Calculated properties

crystal, case, functional, remark, result
silicon, "Bi substitutional complexed with interstitial N, net magnetization 1 μB (q = +1), 0 μB (q = 0)", r²SCAN + one-dimensional multiphonon theory with HSE06 coupling, "such values missed their lab check badly, and real capture can be far faster", "direct multiphonon hole capture cross-section at 300 K, charge state 0 5.6e-15 cm²"
SiO₂ on (110) silicon, Si atom (bonded to 3 O at 1.62 to 1.63 Å and 1 Si at 2.55 Å; 1.3 Å from the defect's centre; 5.3 Å into the amorphous SiO2 from the other interface) at an O vacancy (charge 0; 5.5 Å into the amorphous SiO2 from the interface) in a stack, r²SCAN ΔSCF on HSE06 geometries, atoms' shifts narrowly missed their lab check; one small model of the interface; the frozen core made Si's shifts 12% too large in test molecules, Si 2p BE shift vs. the same atom without the defect -0.61 eV